We ran GGA-PBEsol on the (11-20) surface of V2SnO6 (P-31m) (7.3 Å film) and found that its E_surf is 0.63 J/m2.
We ran LDA on the Ba₂CaUO₆(0 1 0) surface (P2₁/c) (t_film = 6.1 Å) and found that its E_surf is 1.24 J/m2.
When the Mn₅FeCo₆(0 1 0) surface (Cmmm) (t_film = 11.9 Å) is calculated with MEAM (force field), the E_surf is 1.63 J/m2.
We ran GGA-PBEsol on the (001) surface of BaScCuTe3 (P21/m) (9.2 Å film) and found that its E_surf is 0.34 J/m2.
We ran PET-OMat-S (machine-learned potential) on the BaGa₃(101̄1) surface (P6₃/mmc) (t_film = 7.3 Å) and found that its E_surf is 0.48 J/m2.
When the (1 0 0) surface plane of CoPSe (cobalt phosphoselenide) (P2₁/c) (t_film = 5.5 Å) is calculated with PET-OMat-S (machine-learned potential), the E_surf is 0.40 J/m2.
When the β-TaNO(1 1 0) surface (t_film = 3.5 Å) is calculated with PET-OMat-S (machine-learned potential), the E_surf is 1.23 J/m2.
We ran MACE-MPA-0 (machine-learned potential) on the (010) surface of Sr2Bi2O2Te3 (C2/m) (4.2 Å film) and found that its E_surf is 0.35 J/m2.
When the LaNi₂Ga(101̄0) surface (R3̄m) (t_film = 12.0 Å) is calculated with GGA-PBEsol, the E_surf is 1.66 J/m2.
We ran HSE on the Cu₂NiO₃(1 0 0) surface (Pmmn) (t_film = 5.9 Å) (remark: not the ground state; doubtful: it includes the strain energy of another functional's geometry) and found that its E_surf is 1.09 J/m2.
We ran PET-OMat-S (machine-learned potential) on the Au₈Ag(1 1 0) surface (I4/mmm) (t_film = 12.2 Å) and found that its E_surf is 0.79 J/m2.
When the (1 0 0) surface plane of SrZnO₂ (strontium zinc oxide) (Pnma) (t_film = 11.6 Å) is calculated with r²SCAN (remark: doubtful: the cells may differ in a second way, such as a distortion that only some of them made, so their differences needn't come from the stated change), the E_surf is 1.28 J/m2.